Simulation summary

According to r2SCAN+rVV10//rev-vdW-DF2, NH₂* on Rh(211) (1.07 nm² of surface per periodic cell) (remark: lies above a mixture of thinner and denser layers in rev-vdW-DF2; the slab's lower magnetic state isn't used) has a ΔE_f per adsorbate at 16.9 nm^-2 vs. NH₃(g) and H₂(g), mean of 0.33 eV.
According to rev-vdW-DF2, the Si-terminated ZrSi₂(021) surface with an adsorbed layer of atomic oxygen (lattice constants c < a < b) (0.92 nm² of surface per periodic cell) (remark: not checked against measurements; the surface itself rearranges; may be far too high, as forms that rebuild the surface were set aside) has an adsorbate formation energy averaged over the layer, 15.3 nm⁻², with the chemical potential set by O₂(g) of -3.81 eV and an adsorbate formation energy averaged over the layer, 17.5 nm⁻², with the chemical potential set by O₂(g) of -3.81 eV.
According to rev-vdW-DF2, OH adlayer on Al-terminated Al₃Ti(110) (1.4 nm² of surface per periodic cell) (remark: not checked against measurements; the surface itself rearranges) has a ΔE_f per adsorbate at 10.7 nm^-2 vs. H₂O(g) and H₂(g), mean of -1.44 eV, a ΔE_f per adsorbate at 12.9 nm^-2 vs. H₂O(g) and H₂(g), mean of -1.45 eV and a ΔE_f per adsorbate at 15.0 nm^-2 vs. H₂O(g) and H₂(g), mean of -1.38 eV.
According to r2SCAN+rVV10//rev-vdW-DF2, Br adlayer on the Mo(111) surface (1.2 nm² of surface per periodic cell) (remark: lies above a mixture of thinner and denser layers in rev-vdW-DF2) has an adsorbate formation energy averaged over the layer, 2.5 nm⁻², with the chemical potential set by Br₂(g) of -3.21 eV.
At the RPBE//rev-vdW-DF2 level, Cu(111) bearing an acac adlayer (0.9 nm² cell, acac: acetylacetonate) (remark: not checked against measurements) shows an integral formation energy per adsorbate at 1.1 nm⁻² coverage, vs. CH₄(g), H₂O(g) and H₂(g) of 7.05 eV, an integral formation energy per adsorbate at 2.2 nm⁻² coverage, vs. CH₄(g), H₂O(g) and H₂(g) of 7.11 eV, an integral formation energy per adsorbate at 3.3 nm⁻² coverage, vs. CH₄(g), H₂O(g) and H₂(g) of 7.36 eV, an integral formation energy per adsorbate at 4.4 nm⁻² coverage, vs. CH₄(g), H₂O(g) and H₂(g) of 7.82 eV and an integral formation energy per adsorbate at 5.5 nm⁻² coverage, vs. CH₄(g), H₂O(g) and H₂(g) of 8.42 eV.
According to optB88-vdW//rev-vdW-DF2, an adlayer of Cp on Ni-terminated δ-Ni2Si(100) (axes b < a < c) (1.05 nm² of surface per periodic cell) (remark: not checked against measurements) has a ΔE_f per adsorbate at 1.0 nm^-2 vs. CH₄(g) and H₂(g), mean of 4.55 eV, a ΔE_f per adsorbate at 1.9 nm^-2 vs. CH₄(g) and H₂(g), mean of 4.58 eV, a ΔE_f per adsorbate at 2.9 nm^-2 vs. CH₄(g) and H₂(g), mean of 5.01 eV and a ΔE_f per adsorbate at 3.8 nm^-2 vs. CH₄(g) and H₂(g), mean of 5.22 eV.
At the r2SCAN+rVV10//rev-vdW-DF2 level, N(CH₃)₂ adsorbed on Ru/Si-terminated CsCl-type RuSi(110) (0.97 nm² of surface per periodic cell) (remark: not checked against measurements) shows an integral formation energy per adsorbate at 1.0 nm⁻² coverage, vs. CH₄(g), NH₃(g) and H₂(g) of 1.71 eV, an integral formation energy per adsorbate at 2.1 nm⁻² coverage, vs. CH₄(g), NH₃(g) and H₂(g) of 1.67 eV, an integral formation energy per adsorbate at 3.1 nm⁻² coverage, vs. CH₄(g), NH₃(g) and H₂(g) of 1.75 eV, an integral formation energy per adsorbate at 4.1 nm⁻² coverage, vs. CH₄(g), NH₃(g) and H₂(g) of 1.73 eV and an integral formation energy per adsorbate at 5.1 nm⁻² coverage, vs. CH₄(g), NH₃(g) and H₂(g) of 1.99 eV.
According to rev-vdW-DF2, an adlayer of dmpd on Ru(10-11) (1.59 nm² cell, dmpd: 2,4-dimethylpentadienyl) (remark: not checked against measurements; a forced packing, past saturation) has a ΔE_f per adsorbate at 3.2 nm^-2 vs. CH₄(g) and H₂(g), mean of 5.22 eV and a ΔE_f per adsorbate at 3.8 nm^-2 vs. CH₄(g) and H₂(g), mean of 5.88 eV.